Calculated properties

formula & system & method & remark & per-cell reduction in infrared intensity I$_{IR}$, from peak height as a single-line equivalent [km/mol] \\
\hline
(101) surface of low cristobalite (SiO$_{2}$) carrying 2.4 Me3SiO and 2.4 OH groups per nm² & loss peak (mostly the antisymmetric C-H stretch of CH3 bonded to Si) in the infrared difference spectrum (after less before, reacting groups only, field normal to the surface, 20 cm-1 line width) of the step O-H* + SiMe3(NMe2) → O-SiMe3* + HNMe2, cell area 1.6 nm² & r2SCAN+rVV10 & not checked against measurements; one of several forms of this termination; the product may have lower forms & 1.1 \\